First-principles data

## tetragonal Co1 Ir1 W2 (I4/mmm)
RPA@r2SCAN results
heat of formation: -0.08 eV per atom